- first transition state in the aqueous cleavage of the Si-O bond of Si(OSiH3)2(NH2)-OSiH3 (a cluster model of silicon oxynitride) by water, 3 further explicit waters, in pure water, associative path; at this point: Si-O forms and 3 H transfers: B3LYP-D4/C-PCM Si-O distance (bond to the leaving group) 1.760 Å, magnitude of the imaginary frequency 676 cm-1, Si-O distance (forming bond) 1.820 Å, angle between the forming bond and the bond to the leaving group 177 degrees
- third transition state in the aqueous cleavage of the Si-O bond of Si(OH)3-OSiH3 (a cluster model of SiO2) by water (helped by H2PO4⁻), 3 further explicit waters, etchant at 1 mol/L, associative path; at this point: Si-O breaks and H transfer: B3LYP-D4/C-PCM Si-O distance (bond to the leaving group) 1.879 Å, magnitude of the imaginary frequency 606 cm-1
- second transition state in the aqueous cleavage of the Si-O bond of SiF2-O in the ring SiF2O(SiH2O)3 (a cluster model of SiO2) by HF2⁻, 3 further explicit waters, etchant at 1 mol/L, associative path; at this point: Si-F forms and 2 H transfers: B3LYP-D4/C-PCM Si-O distance (bond to the leaving group) 1.728 Å, magnitude of the imaginary frequency 110 cm-1, Si-F distance (forming bond) 2.254 Å, angle between the forming bond and the bond to the leaving group 83 degrees
- third intermediate in the aqueous cleavage of the Si-O bond of SiF3-OSi(CH3)3 (a cluster model of a silylated oxide or low-k film) by water (helped by H3PO4), 3 further explicit waters, etchant at 1 mol/L, associative path; at this point: adduct: B3LYP-D4/C-PCM Si-O distance (bond to the leaving group) 1.863 Å
- fourth transition state in the aqueous cleavage of the Si-O bond of Si(OH)3-OSiH3 (a cluster model of SiO2) by water (helped by acetic acid), 3 further explicit waters, etchant at 1 mol/L, associative path; at this point: Si-O breaks: B3LYP-D4/C-PCM Si-O distance (bond to the leaving group) 2.278 Å, magnitude of the imaginary frequency 162 cm-1
- third intermediate in the aqueous cleavage of the Si-O bond of Si(OH)3-OSiH3 (a cluster model of SiO2) by water (helped by HF), 3 further explicit waters, etchant at 1 mol/L, associative path; at this point: adduct: B3LYP-D4/C-PCM Si-O distance (bond to the leaving group) 1.994 Å
- intermediate in the aqueous cleavage of the Si-O bond of Si(OH)-O at a corner of the cube Si8O12, whose other corners bear H (a cluster model of SiO2) by water, 3 further explicit waters, in pure water, associative path; at this point: adduct: B3LYP-D4/C-PCM Si-O distance (bond to the leaving group) 1.655 Å
- third transition state in the aqueous cleavage of the Si-O bond of SiF3-OSO2OH (a cluster model of SiO2 in sulfuric acid) by F⁻, 3 further explicit waters, etchant at 1 mol/L, associative path; at this point: 2 H transfers: B3LYP-D4/C-PCM Si-O distance (bond to the leaving group) 1.877 Å, magnitude of the imaginary frequency 634 cm-1
- first transition state in the aqueous cleavage of the Si-O bond of Si(OH)-O at a corner of the prism Si6O9, on the edge between its two triangles, whose other corners bear H (a cluster model of SiO2) by H3PO4, 3 further explicit waters, etchant at 1 mol/L, associative path; at this point: Si-O forms: B3LYP-D4/C-PCM Si-O distance (bond to the leaving group) 1.636 Å, magnitude of the imaginary frequency 94 cm-1, Si-O distance (forming bond) 2.350 Å, angle between the forming bond and the bond to the leaving group 81 degrees
- intermediate species in Si–O bond rupture via F⁻ attack on Si(OH)3-OSiH3 (a molecular model of SiO2) in aqueous medium, 3 further explicit waters, etchant at 1 mol/L, associative path; at this point: adduct: B3LYP-D4/C-PCM Si-O distance (bond to the leaving group) 1.741 Å, Si-F distance (new bond) 1.765 Å, angle between the new bond and the bond to the leaving group 180 degrees
- the fourth transition state in the aqueous cleavage of the Si-O bond of SiF3-OAs(OH)2 (a cluster model of arsenic-doped oxide) by OH⁻, 3 further explicit waters, etchant at 1 mol/L, associative path; at this point: H transfer: B3LYP-D4/C-PCM Si-O distance (bond to the leaving group) 1.915 Å, magnitude of the imaginary frequency 690 cm-1
- first intermediate species in the mechanism by which H2F3⁻ splits the Si–O linkage of Si(OSiH3)2(OH)–OSiH3 (a molecular cluster model of SiO2) in water, 3 further explicit waters, etchant at 1 mol/L, associative path; at this point: adduct: B3LYP-D4/C-PCM Si-O distance (bond to the leaving group) 1.783 Å, Si-F distance (new bond) 1.743 Å, angle between the new bond and the bond to the leaving group 180 degrees
- aqueous Si(OH)3-OCH3, before any attack on the bond shown by the dash: B3LYP-D4/C-PCM Si-O distance (bond to the leaving group) 1.628 Å
- the second intermediate in the aqueous cleavage of the Si-O bond of Si(OSiH3)F2-OSiH3 (a cluster model of SiO2) by F⁻, 3 further explicit waters, etchant at 1 mol/L, associative path; at this point: adduct: B3LYP-D4/C-PCM Si-O distance (bond to the leaving group) 1.715 Å
- first transition state in the aqueous cleavage of the Si-O bond of Si(NH2)(OH)2-OSiH3 (a cluster model of silicon oxynitride) by water, 3 further explicit waters, in pure water, associative path; at this point: Si-O forms and 2 H transfers: B3LYP-D4/C-PCM Si-O distance (bond to the leaving group) 1.657 Å, magnitude of the imaginary frequency 878 cm-1, Si-O distance (forming bond) 1.955 Å, angle between the forming bond and the bond to the leaving group 89 degrees
- first intermediate in the aqueous cleavage of the Si-O bond of Si(OH)2F-OSiH3 (a cluster model of SiO2) by acid hydrolysis with H3O⁺, 4 further explicit waters, etchant at 1 mol/L, associative path; at this point: adduct: B3LYP-D4/C-PCM Si-O distance (bond to the leaving group) 1.648 Å
- third intermediate in the aqueous cleavage of the Si-O bond of Si(OH)3-OSi(OH)3 (a cluster model of SiO2) by acid hydrolysis with H3O⁺, 4 further explicit waters, etchant at 1 mol/L, associative path; at this point: adduct: B3LYP-D4/C-PCM Si-O distance (bond to the leaving group) 2.014 Å
- first intermediate in the aqueous cleavage of the Si-O bond of SiF3-OSiH3 (a cluster model of SiO2) by two HF, 3 further explicit waters, etchant at 1 mol/L, its parts already together, associative path; at this point: adduct: B3LYP-D4/C-PCM Si-O distance (bond to the leaving group) 1.659 Å
- activated complex in the gas-phase reaction between Si(CH3)3(OCH3) and SiH3OH yielding Si(CH3)3(OSiH3) and CH3OH, singlet path; second reactant: a molecular model of a lone silanol, in its smallest model; surface modeled: silica: ωB97X-D3(BJ) Si-O distance (breaking bond) 1.88 Å, Si-O Mayer bond order (breaking bond) 0.68, H-O distance (breaking bond) 1.38 Å, H-O Mayer bond order (breaking bond) 0.25, Si-O distance (forming bond) 2.03 Å, Si-O Mayer bond order (forming bond) 0.55
- the first transition state in the aqueous cleavage of the Si-O bond of SiH(OSiH3)2-OSiH3 (a cluster model of hydrogen silsesquioxane) by water, 3 further explicit waters, in pure water, associative path; at this point: Si-O forms: B3LYP-D4/C-PCM Si-O distance (bond to the leaving group) 1.663 Å, magnitude of the imaginary frequency 77 cm-1, Si-O distance (forming bond) 2.241 Å, angle between the forming bond and the bond to the leaving group 85 degrees
- the first transition state in the aqueous cleavage of the Si-O bond of Si(OH)3-OAl(OH)3⁻ (a cluster model of a silicate of Al) by water, 3 further explicit waters, in pure water, associative path; at this point: Si-O forms and 2 H transfers: B3LYP-D4/C-PCM Si-O distance (bond to the leaving group) 1.686 Å, magnitude of the imaginary frequency 174 cm-1, Si-O distance (forming bond) 1.836 Å, angle between the forming bond and the bond to the leaving group 90 degrees
- intermediate in the aqueous cleavage of the Si-O bond of Si(CH3)2(CH2OC(O)(C(CH3)(=CH2)))-OCH3 by OH⁻, 3 further explicit waters, etchant at 1 mol/L, associative path; at this point: adduct: B3LYP-D4/C-PCM Si-O distance (bond to the leaving group) 1.835 Å
- transition state 2 for aqueous-phase rupture of the Si–O bond by H₂O in a SiF3-OSi(OSiH3)3 cluster representing SiO2, 3 further explicit waters, in pure water, associative path; at this point: H transfer: B3LYP-D4/C-PCM Si-O distance (bond to the leaving group) 1.649 Å, magnitude of the imaginary frequency 309 cm-1
- SiO2 model cluster Si(OSiH3)(OH)F-OSiH3 at the third transition state of its silicon–oxygen bond cleavage by HF in aqueous medium, 3 further explicit waters, etchant at 1 mol/L, associative path; at this point: Si-O breaks: B3LYP-D4/C-PCM Si-O distance (bond to the leaving group) 2.249 Å, magnitude of the imaginary frequency 153 cm-1